Within PBEsol, In<sub>2</sub>Al<sub>2</sub>N<sub>3</sub>As in Pm, no. 6 is found to have a min. optical phonon freq. at Γ (imag. as negative) of 57.49 1/cm.